DFT results

interstitial C solute at the Σ33 (2̄ 1̄3 5)/(3̄ 3̄ 2) asymmetric grain boundary of bcc Mo, θ = 33.6° (site ranked 48 of 76 from the most stable by a learned potential, 0.72 solute atoms per nm²) was studied in RPBE (remark: not checked against measurements), where its segregation energy relative to the most stable bulk Mo site (negative = bound) equals -0.59 eV.